When TeS2 (C2) (+3.6% biaxial strain in the (100) plane) is calculated with HSE06+D3(BJ), the calculated smallest direct gap is 1.767 eV. When Tl2LiYI6 (Fm-3m) is calculated with DSH, the calculated smallest direct gap is 4.237 eV. We ran SG4 on palladium lead fluoride (PdPbF6) (R-3, No. 148) (-2% biaxial strain in the (0001) plane) and found that its calculated smallest direct gap is 1.851 eV. When calcium lead selenide (CaPbSe2) (P4/mmm, No. 123) is calculated with HSE, the calculated smallest direct gap is 1.104 eV.